{"formula": "hydrogen interstitial (H_i) in amorphous InGaZnO₄", "case": "168-atom supercell, sample 6", "xc": "HSE06 + transition-state theory with r²SCAN prefactors", "remark": "a learned potential made the glass; the activation energy is too high, to judge by measurements", "log10 of the defect diffusion coefficient in cm²/s for charge state +1 at 100 °C": -19.9, "log10 of the defect diffusion coefficient in cm²/s for charge state +1 at 200 °C": -16.0, "log10 of the defect diffusion coefficient in cm²/s for charge state +1 at 300 °C": -13.5, "log10 of the defect diffusion coefficient in cm²/s for charge state +1 at 400 °C": -11.7}
{"formula": "H interstitial in amorphous Ga-Zn-O (Ga:Zn = 1:5)", "case": "150-atom supercell, sample 4", "xc": "HISS + transition-state theory with r²SCAN prefactors", "remark": "a learned potential made the glass; the activation energy is too high, to judge by measurements", "log10 of the defect diffusion coefficient in cm²/s at 100 °C, with the Fermi level at the CBM and trapping at charge -1": -15.9, "log10 of the defect diffusion coefficient in cm²/s at 200 °C, with the Fermi level at the CBM and trapping at charge -1": -12.9, "log10 of the defect diffusion coefficient in cm²/s at 300 °C, with the Fermi level at the CBM and trapping at charge -1": -10.9, "log10 of the defect diffusion coefficient in cm²/s at 400 °C, with the Fermi level at the CBM and trapping at charge -1": -9.6}
{"formula": "interstitial H in amorphous Ga-Zn oxide (Ga:Zn = 1:1)", "case": "162-atom sample no. 1", "xc": "r²SCAN + transition-state theory", "remark": "a learned potential made the glass; the activation energy is too high, to judge by measurements", "log10 of the defect diffusion coefficient in cm²/s for charge state +1 at 100 °C": -16.7, "log10 of the defect diffusion coefficient in cm²/s for charge state +1 at 200 °C": -13.4, "log10 of the defect diffusion coefficient in cm²/s for charge state +1 at 300 °C": -11.2, "log10 of the defect diffusion coefficient in cm²/s for charge state +1 at 400 °C": -9.7}
{"formula": "a-In-Ga-Zn-O (In:Ga:Zn = 1:1:4) containing an H_i defect", "case": "sample average", "xc": "HSE06 (relaxed in HSE06) + transition-state theory with r²SCAN prefactors", "remark": "a learned potential made the glass; the activation energy is too high, to judge by measurements", "log10 of the defect diffusion coefficient in cm²/s at 100 °C, with the Fermi level at the CBM and trapping at charge -1": -17.1, "log10 of the defect diffusion coefficient in cm²/s at 200 °C, with the Fermi level at the CBM and trapping at charge -1": -13.7, "log10 of the defect diffusion coefficient in cm²/s at 300 °C, with the Fermi level at the CBM and trapping at charge -1": -11.5, "log10 of the defect diffusion coefficient in cm²/s at 400 °C, with the Fermi level at the CBM and trapping at charge -1": -10.0}
{"formula": "a-In-Ga-Zn-O (In:Ga:Zn = 1:1:2) containing an H_i defect", "case": "162-atom supercell, sample 7", "xc": "r²SCAN + transition-state theory", "remark": "a learned potential made the glass; the activation energy is too high, to judge by measurements; corrected for the glass's own relaxation", "log10 of the defect diffusion coefficient in cm²/s for charge state +1 at 100 °C": -17.7, "log10 of the defect diffusion coefficient in cm²/s for charge state +1 at 200 °C": -14.1, "log10 of the defect diffusion coefficient in cm²/s for charge state +1 at 300 °C": -11.8, "log10 of the defect diffusion coefficient in cm²/s for charge state +1 at 400 °C": -10.2}
{"formula": "interstitial H in amorphous Ga-Zn oxide (Ga:Zn = 2:1)", "case": "mean over samples", "xc": "HISS + transition-state theory with r²SCAN prefactors", "remark": "a learned potential made the glass; the activation energy is too high, to judge by measurements", "log10 of the defect diffusion coefficient in cm²/s for charge state +1 at 100 °C": -19.7, "log10 of the defect diffusion coefficient in cm²/s for charge state +1 at 200 °C": -15.8, "log10 of the defect diffusion coefficient in cm²/s for charge state +1 at 300 °C": -13.2, "log10 of the defect diffusion coefficient in cm²/s for charge state +1 at 400 °C": -11.4}
{"formula": "H interstitial in amorphous In-Zn-O (In:Zn = 2:1)", "case": "sample average", "xc": "HISS + transition-state theory with r²SCAN prefactors", "remark": "a learned potential made the glass; the activation energy is too high, to judge by measurements", "log10 of the defect diffusion coefficient in cm²/s for charge state +1 at 100 °C": -19.9, "log10 of the defect diffusion coefficient in cm²/s for charge state +1 at 200 °C": -16.0, "log10 of the defect diffusion coefficient in cm²/s for charge state +1 at 300 °C": -13.4, "log10 of the defect diffusion coefficient in cm²/s for charge state +1 at 400 °C": -11.6}
{"formula": "a-In-Ga-Zn-O (In:Ga:Zn = 4:2:3) containing an H_i defect", "case": "168-atom supercell, sample 2", "xc": "HSE06 + transition-state theory with r²SCAN prefactors", "remark": "a learned potential made the glass; the activation energy is too high, to judge by measurements", "log10 of the defect diffusion coefficient in cm²/s for charge state +1 at 100 °C": -20.9, "log10 of the defect diffusion coefficient in cm²/s for charge state +1 at 200 °C": -16.6, "log10 of the defect diffusion coefficient in cm²/s for charge state +1 at 300 °C": -13.9, "log10 of the defect diffusion coefficient in cm²/s for charge state +1 at 400 °C": -11.9}
{"formula": "H interstitial in amorphous In-Zn-O (In:Zn = 1:1)", "case": "162-atom supercell, sample 2", "xc": "r²SCAN + transition-state theory", "remark": "a learned potential made the glass; the activation energy is too high, to judge by measurements", "log10 of the defect diffusion coefficient in cm²/s for charge state +1 at 100 °C": -16.6, "log10 of the defect diffusion coefficient in cm²/s for charge state +1 at 200 °C": -13.6, "log10 of the defect diffusion coefficient in cm²/s for charge state +1 at 300 °C": -11.7, "log10 of the defect diffusion coefficient in cm²/s for charge state +1 at 400 °C": -10.4}
{"formula": "oxygen vacancy in amorphous indium–gallium oxide (In:Ga atomic ratio 1:2)", "case": "180-atom supercell, sample 4", "xc": "DD-PBE0 + transition-state theory with r²SCAN prefactors", "remark": "a learned potential made the glass; not checked against measurements; corrected for the glass's own relaxation", "log10 of the defect diffusion coefficient in cm²/s at 100 °C, with the Fermi level at the CBM and trapping at charge 0": -25.7, "log10 of the defect diffusion coefficient in cm²/s at 200 °C, with the Fermi level at the CBM and trapping at charge 0": -20.2, "log10 of the defect diffusion coefficient in cm²/s at 300 °C, with the Fermi level at the CBM and trapping at charge 0": -16.7, "log10 of the defect diffusion coefficient in cm²/s at 400 °C, with the Fermi level at the CBM and trapping at charge 0": -14.2}
{"formula": "V_O in a-In-Ga-Zn-O (In:Ga:Zn = 1:4:1)", "case": "174-atom supercell, sample 1", "xc": "HISS + transition-state theory with r²SCAN prefactors", "remark": "a learned potential made the glass; not checked against measurements; corrected for the glass's own relaxation; a lower path may be missing", "log10 of the defect diffusion coefficient in cm²/s at 100 °C, with the Fermi level at the CBM and trapping at charge 0": -35.4, "log10 of the defect diffusion coefficient in cm²/s at 200 °C, with the Fermi level at the CBM and trapping at charge 0": -28.6, "log10 of the defect diffusion coefficient in cm²/s at 300 °C, with the Fermi level at the CBM and trapping at charge 0": -24.2, "log10 of the defect diffusion coefficient in cm²/s at 400 °C, with the Fermi level at the CBM and trapping at charge 0": -21.1}
{"formula": "V_O in a-In-Ga-Zn-O (In:Ga:Zn = 3:1:1)", "case": "168-atom supercell, sample 7", "xc": "HISS + transition-state theory with r²SCAN prefactors", "remark": "a learned potential made the glass; not checked against measurements; corrected for the glass's own relaxation", "log10 of the defect diffusion coefficient in cm²/s for charge state +2 at 100 °C": -16.2, "log10 of the defect diffusion coefficient in cm²/s for charge state +2 at 200 °C": -13.0, "log10 of the defect diffusion coefficient in cm²/s for charge state +2 at 300 °C": -10.9, "log10 of the defect diffusion coefficient in cm²/s for charge state +2 at 400 °C": -9.4}
{"formula": "a-In-Ga-Zn-O (In:Ga:Zn = 10:1:1) containing an H_i defect", "case": "177-atom supercell, sample 3", "xc": "DD-PBE0 + transition-state theory with r²SCAN prefactors", "remark": "a learned potential made the glass; the activation energy is too high, to judge by measurements", "log10 of the defect diffusion coefficient in cm²/s for charge state +1 at 100 °C": -18.0, "log10 of the defect diffusion coefficient in cm²/s for charge state +1 at 200 °C": -14.4, "log10 of the defect diffusion coefficient in cm²/s for charge state +1 at 300 °C": -12.1, "log10 of the defect diffusion coefficient in cm²/s for charge state +1 at 400 °C": -10.5}
{"formula": "oxygen vacancy in amorphous gallium–zinc oxide (Ga:Zn atomic ratio 5:1)", "case": "174-atom supercell, sample 2", "xc": "HSE06 + transition-state theory with r²SCAN prefactors", "remark": "a learned potential made the glass; not checked against measurements", "log10 of the defect diffusion coefficient in cm²/s at 100 °C, with the Fermi level at the CBM and trapping at charge 0": -30.7, "log10 of the defect diffusion coefficient in cm²/s at 200 °C, with the Fermi level at the CBM and trapping at charge 0": -24.2, "log10 of the defect diffusion coefficient in cm²/s at 300 °C, with the Fermi level at the CBM and trapping at charge 0": -20.0, "log10 of the defect diffusion coefficient in cm²/s at 400 °C, with the Fermi level at the CBM and trapping at charge 0": -17.1}